MgAl2 (space group Cmmm), neutral B interstitial, 36-atom cell, Mg-rich
functional: PET-MAD-S 1.6 (machine-learned potential)
E_form: 0.79 eV